r2SCAN gives Si solute atom in the [001]-tilt Σ5 (310) symmetric grain boundary of bcc Mo (one solute atom per 0.78 nm²) (remark: not checked against measurements) a segregation energy to the free surface, referenced to a substitutional solute in bulk Mo, without solute migration to another surface site after cleavage (negative favours segregation) of -1.59 eV.